Calculated properties

H-terminated Si(001)-(2×1), band of the wag of BH2 bonded to Ge and Si (one mode per cell) at the reacting site after the step BH3(g) + H* → BH2* + H2(g) (at a surface Ge atom next to Si), cell area 2.4 nm²; PBEsol (remark: not checked against measurements; the product may have lower forms; rough, from few k-points); IR band intensity per simulation cell (sum over both field directions parallel to the surface): 74 km/mol
(0001)-oriented α-Al2O3 with a hydroxylated surface (15.3 bridging OH sites/nm²), band of the O-H stretch of weakly hydrogen-bonded OH bonded to two Al (mixed with the O-H stretch of hydrogen-bonded OH bonded to two Al; one mode per cell) at the reacting site before the step O-H* + O-MoF5* → (O)2MoF4* + HF (earlier: MoF6 binds at O-H and loses F as HF), cell area 1.4 nm²; rev-vdW-DF2 (remark: not checked against measurements); IR intensity per cell from the dynamic dipole normal to the surface: 32 km/mol
hydroxylated α-cristobalite SiO2(101) (single silanols, 4.9 OH/nm²), band of the bend of OH bonded to Si (the higher in wavenumber of 2 such; one mode per cell) at the reacting site after the step O-HfCl3* + N2H4 → O-HfCl2(NHNH2)* + HCl (earlier: HfCl4 binds at O-H and loses Cl as HCl), cell area 1.6 nm²; PBEsol (remark: not checked against measurements; the product may have lower forms; rough, from few k-points); IR band intensity per simulation cell (sum over both field directions parallel to the surface): 71 km/mol
Ge(100)-(2×1):H,OH (one of each per dimer, OH at the same end of every dimer in a row), band of the antisymmetric Hf-Cl stretch of Cl bonded to Hf (one mode per cell) at the reacting site after the step O-H* + HfCl4 → O-HfCl3* + HCl, cell area 1.3 nm²; PBEsol (remark: not checked against measurements; the product may have lower forms; rough, from few k-points); IR band intensity per simulation cell (sum over both field directions parallel to the surface): 100 km/mol
clean Si0.5Ge0.5(001)-2×1, band of the Si-H stretch of SiH bonded to Ge and two Si (one mode per cell) at the reacting site after the step AsH3(g) → AsH2* + H* (at the two atoms of one dimer (bare Si and bare Si)), 2.5 nm² cell; PBEsol (remark: not checked against measurements; the product may have lower forms; rough, from few k-points); IR band intensity per simulation cell (sum over both field directions parallel to the surface): 13 km/mol
amorphous Si3N4 slab bearing 4.3 NH2 and 4.3 NH per square nanometer of surface, band of the bend of NH bonded to two Si (the 3rd highest in wavenumber of 3 such; one mode per cell), cell area 1.2 nm²; PBEsol (remark: not checked against measurements; one small patch, and a learned potential made the glass; rough, from few k-points); IR band intensity per simulation cell (sum over both field directions parallel to the surface): 150 km/mol
Si0.25Ge0.75(001)-(2×1) with all other surface sites capped by H, band of the umbrella of SiH3 bonded to Si (2 modes per cell) at the reacting site after the step Si2H6(g) → SiH3* + SiH3* (at the two atoms of one dimer (bare Si and bare Si)), cell area 2.5 nm²; rev-vdW-DF2 (remark: not checked against measurements; the product may have lower forms); IR intensity per cell from the dynamic dipole normal to the surface: 190 km/mol
hydroxylated monoclinic HfO2(-111) slab carrying 2.3 bridging and 2.3 terminal OH groups per square nanometer, band of the twist of CH2 bonded to C and S (mixed with the rock of CH3 bonded to C; wag of CH2 bonded to C and S; one mode per cell) at the reacting site after the step OH* + EtSH → SEt* + H2O, cell area 1.3 nm²; r²SCAN+rVV10 (remark: not checked against measurements; the product may have lower forms); IR intensity per cell from the dynamic dipole normal to the surface: 1.0 km/mol
Ru(0001) with no preadsorbed species, band of the symmetric C-H stretch of CH3 bonded to Si (one mode per cell) at the reacting site before the step Cl* + SiMe3* → SiMe3Cl (earlier: SiMe3Cl dissociates at its bond to Cl), cell area 1.0 nm²; PBEsol (remark: not checked against measurements); IR intensity per cell from the dynamic dipole normal to the surface: 7.6 km/mol
bare AlN(10-10), band of the rock of CH3 bonded to N (the 3rd highest in wavenumber of 4 such; one mode per cell) at the reacting site after the step SiMe3(NMe2) → SiMe3* + NMe2*, cell area 0.9 nm²; PBEsol (remark: not checked against measurements; the product may have lower forms; rough, from few k-points); IR band intensity per simulation cell (sum over both field directions parallel to the surface): 0.1 km/mol
amorphous Si2N2O slab bearing 1.7 NH2, 3.4 OH and 3.4 NH per square nanometer of surface, band of the bend of OH bonded to Si (mixed with the rock of NH2 bonded to Si; the 3rd highest in wavenumber of 3 such; one mode per cell), cell area 1.2 nm²; r²SCAN+rVV10 (remark: not checked against measurements; one small patch, and a learned potential made the glass); IR intensity per cell from the dynamic dipole normal to the surface: 13 km/mol
otherwise H-covered 4H-SiC(11-20), band of the rock of SiH3 bonded to C (mixed with the motion of the slab's own bonds; the higher in wavenumber of 2 such; one mode per cell) at the reacting site after the step SiH4(g) → SiH3* + H* (at two bonded surface atoms (bare Si and bare C)), 1.1 nm² cell; rev-vdW-DF2 (remark: not checked against measurements; the product may have lower forms); IR intensity per cell from the dynamic dipole normal to the surface: 0.0 km/mol
Mo(110) with no preadsorbed species, band of the in-plane vibration of H bonded to three Mo (the higher in wavenumber of 2 such; one mode per cell) at the reacting site before the step Cl* + H* → HCl (earlier: HCl dissociates at a bond to H), cell area 1.1 nm²; PBEsol (remark: not checked against measurements); IR intensity per cell from the dynamic dipole normal to the surface: 0.1 km/mol
zinc-blende ZnS(110) slab bearing two intact H2S, one SH and one H for every three surface Zn atoms, band of the S-H stretch of SH2 bonded to Zn (the 3rd highest in wavenumber of 6 such; one mode per cell), cell area 1.2 nm²; PBEsol (remark: not checked against measurements; rough, from few k-points); IR band intensity per simulation cell (sum over both field directions parallel to the surface): 2400 km/mol
GaN(0001) with three NH2 and one NH3 per four surface Ga atoms (one adsorbate on each), band of the antisymmetric deformation of NH3 bonded to Ga (mixed with the scissor of NH2 bonded to Ga; 6 modes per cell), cell area 1.0 nm²; PBEsol (remark: not checked against measurements; the slab has an unscreened polarization field); IR intensity per cell from the dynamic dipole normal to the surface: 2.8 km/mol
fluorinated hexagonal La2O3(0001), with 15.0 F per nm², band of the La-F stretch of F bonded to three La (one mode per cell), cell area 1.2 nm²; r²SCAN+rVV10 (remark: not checked against measurements; one of several forms of this termination; less sure, as it couples to atoms that were held); IR intensity per cell from the dynamic dipole normal to the surface: 33 km/mol
clean AlAs(110), band of the rock of CH3 bonded to C (the 2nd highest in wavenumber of 3 such; 2 modes per cell) at the reacting site after the step AsH2C(CH3)3(g) → AsHC(CH3)3* + H* (at two bonded surface atoms (bare Al and bare As)), 1.4 nm² cell; rev-vdW-DF2 (remark: not checked against measurements; the product may have lower forms); IR intensity per cell from the dynamic dipole normal to the surface: 0.8 km/mol
a-InGaZnO4 (6.9 OH/nm²), band of the Ga-O stretch of OH bonded to Ga (the higher in wavenumber of 2 such; one mode per cell), cell area 1.2 nm²; PBEsol (remark: not checked against measurements; one small patch, and a learned potential made the glass; rough, from few k-points); IR band intensity per simulation cell (sum over both field directions parallel to the surface): 100 km/mol
hydroxylated bixbyite In2O3(111), with 3.4 bridging OH per nm², band of the bend of OH bonded to two In (one mode per cell) at the reacting site before the step O-H* + SiMe3(NMe2) → O-SiMe3* + HNMe2, 1.8 nm² cell; r²SCAN+rVV10 (remark: not checked against measurements); IR intensity per cell from the dynamic dipole normal to the surface: 0.1 km/mol